Formula  Space group  System  Theory  Result
PbGe<sub>4</sub>SiN<sub>8</sub>  I-4  -  PET-OMat-S (machine-learned potential)  shear modulus (Hill average) 85.93 GPa; Young's modulus (Hill average) 220.6 GPa; elastic constant C11 237.7 GPa; elastic constant C12 131.9 GPa; elastic constant C13 134.5 GPa; elastic constant C33 251.4 GPa
Li<sub>2</sub>SrGeSe<sub>4</sub>  I-42m  external pressure of 1 GPa  AM05  calculated smallest direct gap 1.445 eV
Co<sub>2</sub>Ni<sub>9</sub>As  P4/mmm  biaxially strained by -1.6% in the (001) plane  r2SCAN  density of states within about 0.4 eV of the Fermi level 0.945 states/eV per atom; spin polarisation near the Fermi level -65.50 %; largest spin moment on one atom 2.015 μB
BaSrLuFeO<sub>6</sub>  F-43m  -  TM  volume 13.1 Å³ per atom